First-principles data

## NaLa4AuO8 [Cmmm]
r2SCAN meta-GGA results
energy offset between the first and second valence bands: 0.09 eV

## AgHgTeI [R3m]
r²SCAN+rVV10 results
energy offset between the first and second valence bands: 0.00 eV

## Mg2GaSbO6 [R3]
r2SCAN meta-GGA results
energy offset between the first and second valence bands: 0.03 eV

## NaGaBr3 [P21/m]
r²SCAN+rVV10 results
energy offset between the first and second valence bands: 0.00 eV

## AgP2 [P21/c]
r2SCAN meta-GGA results
energy offset between the first and second valence bands: 0.97 eV

## Ba3PN [P63/mmc]
r²SCAN+rVV10 results
energy offset between the first and second valence bands: 0.15 eV

## C9H8Cl3NO2 [P-1]
r²SCAN+rVV10 results
energy offset between the first and second valence bands: 0.21 eV

## K4YAc3O8 [R-3m]
r2SCAN meta-GGA results
energy offset between the first and second valence bands: 0.00 eV

## AgIrS2 [P2/c]
r2SCAN meta-GGA results
energy offset between the first and second valence bands: 0.55 eV

## TlPbVO5 [C2/c]
r2SCAN meta-GGA results
energy offset between the first and second valence bands: 0.16 eV

## CsKMgBr4 [P21/m]
r²SCAN+rVV10 results
energy offset between the first and second valence bands: 0.00 eV

## A-type Y2O3 [P-3m1]
r2SCAN meta-GGA results
energy offset between the first and second valence bands: 0.42 eV

## LiPaPN [P4/nmm]
r2SCAN meta-GGA results
energy offset between the first and second valence bands: 0.00 eV

## YAgSeS [R-3m]
r2SCAN meta-GGA results
energy offset between the first and second valence bands: 0.01 eV

## RbKTi4(PO4)6 [R-3]
r2SCAN meta-GGA results
energy offset between the first and second valence bands: 0.03 eV

## Ba3SrMg4F16 [Cm]
r2SCAN meta-GGA results
energy offset between the first and second valence bands: 0.04 eV